We ran a mean-field microkinetic model on RPBE//rev-vdW-DF2 (worse than guessing on published processes) on thermal-mode ALD Rh on Rh(211) (precursor: Rh(2,4-pentanedionate)(CO)₂, co-reactant: O₂) (doses: 10 Pa for 2 s then 100 Pa for 10 s, with 5 s purges, acac: acetylacetonate) (remark: this model missed its lab check; every site acts as a step edge in the model; the precursor already loosens a ligand as it lands; the model has no sink for the precursor's carbon, so any that stays limits growth; saturation is unsure, as dense layers rebuild the surface; self-limited growth) and found that its net per-cycle Rh growth at 200 °C is 5.0 atoms/nm² and its net per-cycle Rh growth at 300 °C is 5.5 atoms/nm².
When thermal RhSi ALD (first pulse: [RhCl(PF₃)₂]2, second pulse: SiH₄, substrate: Si-terminated RhSi(011), prototype: MnP, axes: b < a < c) (doses: 10 Pa for 2 s then 100 Pa for 10 s, with 5 s purges) is calculated with a mean-field microkinetic model on r2SCAN+rVV10//rev-vdW-DF2 (worse than guessing on published processes) (remark: this model missed its lab check; growth from the precursor alone may be false; some by-products' volatility is assumed; saturation is unsure, as dense layers rebuild the surface; self-limited growth, with solid SiP favoured), the net per-cycle Rh growth at 300 °C is 0.78 atoms/nm² and the net per-cycle Si growth at 300 °C is 1.0 atoms/nm².